First-principles data

At the r2SCAN level, Re2SiC2 (space group No. 139) shows a magnetic moment per atom of 0.0 μ_B/atom.